DFT results

r2SCAN+rVV10 run on BiPd₂Ba₂ in Immm, orthorhombic finished: elastic tensor component C11 = 88.6 GPa, elastic tensor component C12 = 51.9 GPa, elastic tensor component C13 = 35.8 GPa, elastic tensor component C22 = 67.4 GPa, elastic tensor component C23 = 32.3 GPa, elastic tensor component C33 = 86.5 GPa
r2SCAN meta-GGA run on CuAgP₂O₆ in C2/c, monoclinic finished: n-type DOS effective mass = 0.65 m_0, effective density of states in the conduction band at 300 K = 1.3e+19 per cm³, CB1–CB2 separation = 1.83 eV, effective mass (holes) = 18 m_0, DOS effective mass m*_DOS (holes) = 18 m_0, N_V (300 K) = 1.9e+21 per cm³